Calculated properties

Crystal & Symmetry & System & Functional & Remark & Result \\
\hline
monoclinic HfO2 & - & Sr on the Hf site adjacent to F on the O site, most stable configuration of each charge state & DD-r2SCAN & not checked against measurements & lowest eigenvalue of the elastic dipole tensor in charge state -1, with the Fermi level at the VBM (positive for lattice expansion) 12.8 eV; P2 (principal elastic dipole components ordered P1 ≤ P2 ≤ P3, positive = expansive), q = -1, EF = E_VBM 16.7 eV; most positive principal value of the elastic dipole tensor for charge state -1, Fermi level pinned at the VBM (positive for an expansive defect) 24.8 eV \\
BN & P63/mmc & layered hexagonal structure, in shear on (0001) along [2-1-10], other stresses relaxed & r2SCAN+rVV10 & - & Cauchy shear stress at 14% shear strain 0.36 GPa \\